DFT (r2SCAN) gives Zr3VBeB7 (P3m1) a resistivity at 300 K of a square wire 8 nm wide in r2SCAN of 32.4 μΩ cm. PBEsol with the coupling to phonons predicts that LiSc2O3 (P-3m1, No. 164) has a Sommerfeld coefficient γ of 6.31 mJ/(mol K²). hybrid DFT (HSE06) predicts that BeSeO4 (C2221) has a calculated least direct gap of 6.12 eV and a calculated band gap with spin-orbit coupling of 6.12 eV. DFT (r2SCAN) gives Nb3MnFe4Sb4 (P-43m, No. 215) a volume of 17.4 Å³/atom. DFT (r2SCAN) gives tetragonal BaTiO3 a magnetic moment of 0.00 μB/atom. DFT (r2SCAN) gives Pt3AlO6 (P21/m, No. 11) a volume of 11.8 Å³/atom. hybrid DFT (HSE06) predicts that K6Mg3As4S13 (R3c, No. 161) has a formation energy of -0.96 eV/atom. DFT (r2SCAN) gives Ca2Al3Zr14N19 (P3m1, No. 156) a width of the clear window above the lowest plasmon of 0.31 eV, a width of the hyperbolic range of photon energy of 0.11 eV, a chroma C* of 65, a lightness L* of 91, a redness a* of -12 and a yellowness b* of 64. hybrid DFT (HSE06) gives Pb2SnO6 (P42/mnm) a formation energy of -1.05 eV/atom. r2SCAN+rVV10 predicts that Tl2TiO3 (Pnma, No. 62) has a density of 7.50 g/cm³, an energy above competing phases of -33 meV/atom and a cohesive energy of 5.12 eV/atom. G0W0 from r2SCAN predicts that V2RhIr (Amm2, No. 38) (start: r²SCAN) has a lifetime of electrons at 2 eV by G0W0 of 3.8 fs, an inelastic mean free path of electrons at 2 eV by G0W0 of 1.0 nm, a lifetime of holes at 2 eV by G0W0 of 7.9 fs, an inelastic mean free path of holes at 2 eV by G0W0 of 3.2 nm and an inelastic mean free path of electrons at 5 eV by G0W0 of 1.0 nm. r2SCAN+U predicts that RbCrTiV2O8 (Cm, No. 8) has a formation energy of -2.64 eV/atom. rev-vdW-DF2 predicts that ZrMo4O14 (P-1) has a formation energy of -2.27 eV/atom. HSE06 with spin-orbit coupling where it matters, over all directions predicts that InSbS3 (Pnma) (carriers: electrons) has an electron effective mass of 0.47 m_e. the Bethe-Salpeter equation for an X-ray absorption spectrum (on r2SCAN's bands) gives C2F4 (P21/c, No. 14) a cross-section at the first peak of the C K edge by the Bethe-Salpeter equation of 7.10 Mb. DFT (r2SCAN) gives Ba3Al2Sb4 (Pnnm, No. 58) a density of 4.76 g/cm³, an energy above competing phases of 40 meV/atom and a cohesive energy of 3.52 eV/atom.